Simulation summary

Within PBEsol on HSE06 geometries, the (Au_Si + In_Si) complex in diamond cubic Si (charge +1, spin 1/2, about Cs symmetry, nucleus: In with 3 Si at 2.54 to 2.55 Å and 1 Au at 2.73 Å, part of the defect, 4.03 Å from the atom with the most spin) is found to have a ∫(ρ↑ − ρ↓) dV over the atom's Voronoi cell of 0.017 electrons. Within HSE, the (Si_Hf + Cu_i) complex in baddeleyite-type HfO2 (charge 0, spin 1/2, about C1 symmetry, nucleus: Hf with 7 O at 2.04 to 2.24 Å, 5.13 Å from the atom with the most spin) is found to have a ∫(ρ↑ − ρ↓) dV over the atom's Voronoi cell of 0.005 electrons and a N_d↑ − N_d↓ in the atom's PAW sphere of 0.006 electrons. Within DD-PBE0 on HSE06 geometries, Hf on Si's site next to O on N's site in beta-Si3N4 in P63/m (charge 0, spin 1/2, on the N site with 3 Si at a mean 1.73 Å, about Cs symmetry, nucleus: Hf with 4 N at 1.99 to 2.61 Å and 1 O at 2.08 Å, part of the defect and with the most spin) (remark: this charge is never the stable one) is found to have a ∫(ρ↑ − ρ↓) dV over the atom's Voronoi cell of 0.465 electrons. Within DD-PBE0 on HSE06 geometries, the (Y_Zr + Y_Zr) complex in HfZrO4 in Pc (polar orthorhombic phase, Hf and Zr in alternate (001) planes, charge -1, spin 1/2, about C1 symmetry, nucleus: Hf with 7 O at 2.05 to 2.21 Å, 2.17 Å from the atom with the most spin) (remark: this charge is never the stable one) is found to have a ∫(ρ↑ − ρ↓) dV over the atom's Voronoi cell of -0.015 electrons.